With DFT (PBEsol), we obtain for the (11-20) surface of In₂N₃Sc (space group No. 156) (3.5 Å thick layer) an electron affinity of 3.14 eV.